DFT results

According to HSE06 hybrid DFT, LiSi2Sb3 (Imm2) has a lowest ω_opt(Γ) (< 0 if imaginary) of 19.55 cm-1.
According to HSE06+D3(BJ), Ti4Al2O11 (P-1) has a lowest ω_opt(Γ) (< 0 if imaginary) of 82.02 cm-1.
At the PET-OMat-S (machine-learned potential) level, B11 AuTi (P4/nmm) (+1.6% uniaxial strain along [001]) shows a lowest ω_opt(Γ) (< 0 if imaginary) of 92.09 cm-1.
At the r2SCAN meta-GGA level, CuGeP2 (I-42d) (+2% biaxial strain in the (001) plane, other dimensions held) shows a lowest ω_opt(Γ) (< 0 if imaginary) of 109.8 cm-1.
At the GGA-PBEsol level, GaCuAg4As (P4/mmm) shows a lowest ω_opt(Γ) (< 0 if imaginary) of 72.11 cm-1.
At the HSE06 hybrid DFT level, NiRu2W (P4/mmm) (-1% uniaxial strain along [001]) shows a lowest ω_opt(Γ) (< 0 if imaginary) of 107.0 cm-1.
According to HSE06 hybrid DFT, PdAl (Pmmn) (on the lattice of NiAl) has a lowest ω_opt(Γ) (< 0 if imaginary) of 119.2 cm-1.
At the SevenNet-0 (machine-learned potential) level, Al3NiRu2 (P-3m1) (+4.5% biaxial strain in the (0001) plane) shows a lowest ω_opt(Γ) (< 0 if imaginary) of 44.34 cm-1.
According to GGA-PBEsol, SrRa3Te4 (Cmmm) has a lowest ω_opt(Γ) (< 0 if imaginary) of 34.56 cm-1, a one-third of the trace of the high-frequency dielectric tensor of 6.059 and a static refractive index n(0) averaged over directions of 2.462.
According to r2SCAN meta-GGA, Sr4SbTe2Cl (I4/mmm) (-1.2% biaxial strain in the (100) plane) has a lowest ω_opt(Γ) (< 0 if imaginary) of 38.18 cm-1, a one-third of the trace of the high-frequency dielectric tensor of 5.624 and a static refractive index n(0) averaged over directions of 2.371.
At the GGA-PBEsol level, Al2PAs (R-3m) (+1.6% biaxial strain in the (0001) plane) shows a lowest ω_opt(Γ) (< 0 if imaginary) of 81.99 cm-1.
According to GGA-PBEsol, In8N5P3 (P3m1) has a lowest ω_opt(Γ) (< 0 if imaginary) of 27.88 cm-1.
At the GGA-PBEsol level, β-beryllia (+4.5% biaxial strain in the (110) plane, other dimensions held) shows a lowest ω_opt(Γ) (< 0 if imaginary) of 199.2 cm-1, a one-third of the trace of the high-frequency dielectric tensor of 3.084 and a static refractive index n(0) averaged over directions of 1.756. When unstrained BeO (P63mc) is measured, the electronic permittivity is 2.93 (infrared Lorentz oscillator parameter). When unstrained BeO (hexagonal, P63mc) is measured, the refractive index is 1.72 (at 589 nm).
According to optPBE-vdW, SrSbPO6 (P312) has a lowest ω_opt(Γ) (< 0 if imaginary) of 130.7 cm-1.
At the r2SCAN+D3(BJ) level, Hf2PtS4Se2 (P3m1) (remark: doubtful) shows a lowest ω_opt(Γ) (< 0 if imaginary) of 20.35 cm-1.
According to GGA-PBEsol, GaHfCo2 (P4/mmm) (-3% biaxial strain in the (001) plane) has a lowest ω_opt(Γ) (< 0 if imaginary) of 110.5 cm-1.
At the PET-OMAD-S (machine-learned potential) level, Ga3AlPSb3 (Pmm2) shows a lowest ω_opt(Γ) (< 0 if imaginary) of 47.94 cm-1.
At the rVV10 level, BiSbAs2 (R3m) (-0.5% uniaxial strain along [1-100]) shows a lowest ω_opt(Γ) (< 0 if imaginary) of 37.53 cm-1.
According to PET-OMat-S (machine-learned potential), Zn3PdY3Si2 (P-62m) has a lowest ω_opt(Γ) (< 0 if imaginary) of 109.0 cm-1.
At the SevenNet-0 (machine-learned potential) level, RbCsSe (F-43m) shows a lowest ω_opt(Γ) (< 0 if imaginary) of 54.03 cm-1.
At the r2SCAN meta-GGA level, GaAlB3N5 (R3m) (at 5 GPa) shows a lowest ω_opt(Γ) (< 0 if imaginary) of 129.7 cm-1.
According to HSE06 hybrid DFT, Ir2MnTa (I-4m2) (remark: not the ground state) has a lowest ω_opt(Γ) (< 0 if imaginary) of 109.9 cm-1.
At the GGA-PBEsol level, barium zincate (BaZnO2) (Cmcm) shows a lowest ω_opt(Γ) (< 0 if imaginary) of 71.09 cm-1, an average κL at 300 K of 4.173 W m-1 K-1 and a mean κ_lat of the monoisotopic crystal at T = 300 K of 4.196 W m-1 K-1.
At the GGA-PBEsol level, CuCdAlS3 (Cm) (-1% biaxial strain in the (001) plane) shows a lowest ω_opt(Γ) (< 0 if imaginary) of 57.43 cm-1.